Within PBEsol, InGaAs2 [P3m1] (on the lattice of InGaP2) is found to have a lowest optical phonon at the zone centre (negative if imaginary) of 24.88 cm⁻¹.
zinc-blende AlN (+1.5% axial strain along [111] at fixed cross-section) was studied in PBE+D4, where its lowest optical phonon at the zone centre (negative if imaginary) equals 636.6 cm⁻¹, its mean electronic relative permittivity equals 4.604, its long-wavelength refractive index (mean over directions) equals 2.146 and its birefringence (extraordinary less ordinary index) equals 0.012. When unstrained AlN (P63mc) is measured, the refractive index is 2.043 (extrapolated to infinite wavelength). When unstrained AlN (zinc blende, F-43m) is measured, the electronic permittivity is 4.2.
Within EAM (force field), Co2PtNi9 [P4/mmm, #123] is found to have a lowest optical phonon at the zone centre (negative if imaginary) of 89.54 cm⁻¹.
MnB2 [P6/mmm, #191] ((11-20) plane strained biaxially by -3.6%, remaining dimensions unchanged) was studied in PBE (remark: not the ground state), where its lowest optical phonon at the zone centre (negative if imaginary) equals 408.0 cm⁻¹.
Within GFN1-xTB (tight binding), ordered Ge0.25Si0.75 [Pmn2_1, #31] is found to have a lowest optical phonon at the zone centre (negative if imaginary) of 82.15 cm⁻¹.
Within PBE+D3(BJ), CdZnSSe [P3m1, #156] is found to have a lowest optical phonon at the zone centre (negative if imaginary) of 41.18 cm⁻¹.
Within LDA, HfSiO4 [Cmmm, #65] (cell parameters taken from HfGeO4) is found to have a lowest optical phonon at the zone centre (negative if imaginary) of 158.7 cm⁻¹, a mean electronic relative permittivity of 4.408 and a long-wavelength refractive index (mean over directions) of 2.100. As measured, unstrained HfSiO4 (phase not stated) has an electronic permittivity of 3.8.
Within MACE-MPA-0 (machine-learned potential), Y2GeHfO7 [Cm, #8] is found to have a lowest optical phonon at the zone centre (negative if imaginary) of 93.94 cm⁻¹.
Within PET-OMAD-S (machine-learned potential), MoN [P6_3/mmc, #194] (biaxially strained by -1.6% in the (0001) plane) is found to have a lowest optical phonon at the zone centre (negative if imaginary) of 122.2 cm⁻¹.
Within LDA, ZnSe [P6_422, #181] is found to have a lowest optical phonon at the zone centre (negative if imaginary) of 53.16 cm⁻¹.
Within Stillinger-Weber (force field), ordered Cd0.5Zn0.5S [R3m, #160] is found to have a lowest optical phonon at the zone centre (negative if imaginary) of 98.46 cm⁻¹.
Within r²SCAN+rVV10, HfSi2GeO8 [Pm, #6] is found to have a lowest optical phonon at the zone centre (negative if imaginary) of 95.05 cm⁻¹.
KLaAu4O8 [I-4, #82] was studied in MACE-MPA-0+D3(BJ) (machine-learned potential), where its lowest optical phonon at the zone centre (negative if imaginary) equals 91.03 cm⁻¹.
Within PET-OMat-S (machine-learned potential), delafossite AgAlO2 [R-3m, #166] (-3.6% axial strain along [0001] at fixed cross-section) is found to have a lowest optical phonon at the zone centre (negative if imaginary) of 92.71 cm⁻¹.
Within r²SCAN, Sr2FeH6 [Fm-3m] is found to have a lowest optical phonon at the zone centre (negative if imaginary) of 143.2 cm⁻¹.
dhcp Al (under +1.5% shear between [1-100] and [11-20]) was studied in PET-MAD-S 1.6 (machine-learned potential), where its lowest optical phonon at the zone centre (negative if imaginary) equals 86.16 cm⁻¹.
Within PBE, cubic BaZrO3 [Pm-3m] (-2.25% biaxial strain in the (001) plane) is found to have a lowest optical phonon at the zone centre (negative if imaginary) of 61.29 cm⁻¹ and a mean electronic relative permittivity of 4.869. Experimentally, unstrained BaZrO3 (Pm-3m) has an electronic permittivity of 4.
Pt5InAs [P4/mmm, #123] (cell parameters taken from Pt5InSi) was studied in PET-OMat-S (machine-learned potential), where its lowest optical phonon at the zone centre (negative if imaginary) equals 66.58 cm⁻¹.
Within MACE-MPA-0 (machine-learned potential), Ta2TiCN2 [Pm, #6] is found to have a lowest optical phonon at the zone centre (negative if imaginary) of 96.62 cm⁻¹.
RuVO4 [Cmmm] was studied in SevenNet-0 (machine-learned potential) (remark: doubtful: it relaxed to a cell whose proportions differ from the given one's by over 8%), where its lowest optical phonon at the zone centre (negative if imaginary) equals 75.50 cm⁻¹.
SrPbZrSnO6 [I-4, #82] was studied in MACE-MPA-0 (machine-learned potential), where its lowest optical phonon at the zone centre (negative if imaginary) equals -85.14 cm⁻¹.
Au2Cu2In3Sn [Pmm2, #25] was studied in SevenNet-0 (machine-learned potential), where its lowest optical phonon at the zone centre (negative if imaginary) equals 14.83 cm⁻¹.
Within PBEsol, ordered ZnS0.75Se0.25 [P3m1, #156] is found to have a lowest optical phonon at the zone centre (negative if imaginary) of 47.29 cm⁻¹, a mean electronic relative permittivity of 6.375 and a long-wavelength refractive index (mean over directions) of 2.525.
In2Ga4AlP7 [Imm2, #44] was studied in GFN1-xTB (tight binding), where its lowest optical phonon at the zone centre (negative if imaginary) equals 42.12 cm⁻¹.
Within PET-OMAD-S (machine-learned potential), ordered Sn1.5Si1.5N4 [R3, #146] is found to have a lowest optical phonon at the zone centre (negative if imaginary) of 105.2 cm⁻¹.
Within PBE, a sheet of MoTe2 (+1% biaxial strain in its plane) is found to have a lowest optical phonon at the zone centre (negative if imaginary) of 112.6 cm⁻¹.
Within PBEsol, TiSiO4 [Cmmm, #65] (remark: doubtful) is found to have a lowest optical phonon at the zone centre (negative if imaginary) of 91.66 cm⁻¹, a mean electronic relative permittivity of 5.740 and a long-wavelength refractive index (mean over directions) of 2.396.
HfZr2SiO8 [Amm2, #38] was studied in MACE-MPA-0 (machine-learned potential), where its lowest optical phonon at the zone centre (negative if imaginary) equals -60.74 cm⁻¹.
Within PBEsol, Mo6RuNi [Pm-3, #200] is found to have a lowest optical phonon at the zone centre (negative if imaginary) of 86.71 cm⁻¹.
Within PET-OMat-S (machine-learned potential), TaTiN2 [Imm2, #44] is found to have a lowest optical phonon at the zone centre (negative if imaginary) of 248.0 cm⁻¹.
MgS [P6_3mc, #186] ((11-20) plane strained biaxially by -2.25%, remaining dimensions unchanged) was studied in PBEsol, where its lowest optical phonon at the zone centre (negative if imaginary) equals 54.01 cm⁻¹, its mean electronic relative permittivity equals 4.164 and its long-wavelength refractive index (mean over directions) equals 2.041. Experimentally, unstrained MgS (B1, Fm-3m) has a refractive index of 2.271 (at 589 nm). Experimentally, unstrained MgS (rock-salt, Fm-3m) has an electronic permittivity of 5.11.
CsGeI3 [R3m, #160] (biaxially strained by -0.5% in the (11-20) plane) was studied in PBEsol, where its lowest optical phonon at the zone centre (negative if imaginary) equals 24.16 cm⁻¹.